Calculated properties

Task: estimate the r2SCAN+rVV10 result for SnAu2K2S4 (P-1).
Answer: formation energy from the elements -0.8 eV/atom

Q: What does r2SCAN+rVV10 give for GdTe2O5Cl (P4/mmm)?
A: The volume is 14 Å^3/atom.

Task: estimate the DFT (PBE) result for MoWSi4 (P6222).
Answer: volume 14 Å^3/atom

Q: What does r2SCAN meta-GGA give for EuRbCl3 (Pnma)?
A: The total magnetic moment per atom is 1.4 μ_B/atom.

Task: estimate the DFT (PBE) result for Nb3TiO6 (R-3).
Answer: mass per unit volume 5.29 g/cm^3, formation energy ΔEcp relative to the most competing phases -68 meV/atom and cohesive energy 7.05 eV/atom

Task: estimate the r2SCAN meta-GGA result for Ni7Co2Ca3 (R-3m).
Answer: mass per unit volume 6.22 g/cm^3, formation energy ΔEcp relative to the most competing phases 32 meV/atom, cohesive energy 4.09 eV/atom and DOS(EF) 0.52 per eV per atom

Q: What does r2SCANh give for HfCr2MgN4 (P2/m)?
A: The electronic band gap (r2SCANh hybrid meta-GGA) is 2.17 eV and the ΔEg (smallest vertical gap minus band gap, r²SCANh) is 0.28 eV.

Q: What does HSE06 hybrid DFT give for VSeS (P63mc)?
A: The calculated smallest valence-to-conduction band separation at the same k-point is 0.92 eV.